Simulation summary

a free-standing (011) slab of polar orthorhombic (Pca21) ZrO2 with 8 cation layers (polar along c, F⁻ addition (positive face) paired with O-to-F exchange (negative face), 1 of each per cell, in-plane area 38 Å²) was studied in LDA on r2SCAN+rVV10 geometries (remark: not checked against measurements; the bare film is only metastable), where its ΔE per added surface charge pair vs. the bare slab (HF consumed, H2O released, ΔE < 0 is favorable) equals -3.640 eV.